DFT-PBEsol gives shandite-type Ni3In2Se2 a bulk modulus of 88 GPa.
DFT-r2SCAN gives trigonal Tl2HfF6 (P-3m1, #164) a bulk modulus of 30 GPa.
DFT-r2SCAN predicts that tetragonal CdGa4Sb4S (I-4, #82) has a bulk modulus of 51 GPa.
DFT-r2SCAN gives monoclinic Ba15YZr4Ti12O48 (Cm, #8) a bulk modulus of 135 GPa.
DFT-r2SCAN predicts that orthorhombic FeSiB (Cmcm, #63) has a bulk modulus of 164 GPa.
r²SCAN+rVV10 predicts that Ag2CuAsSe4 (I-42m) has a bulk modulus of 60 GPa.
r²SCAN+rVV10 gives La2SnI8 (C2/m) a bulk modulus of 17 GPa.
r²SCAN+rVV10 predicts that orthorhombic Zr4AlN2 (Cmcm, #63) has a bulk modulus of 171 GPa.
DFT-r2SCAN gives hexagonal NbMnGe (P-62m, #189) a bulk modulus of 153 GPa.
DFT-r2SCAN gives rhombohedral Y15Bi16MoO48 (R3, #146) a bulk modulus of 52 GPa.
DFT-r2SCAN gives orthorhombic CaCu2In (Pmma, #51) a bulk modulus of 65 GPa.
r²SCAN+rVV10 gives trigonal CaY2Te3 (P-3m1, #164) a bulk modulus of 57 GPa.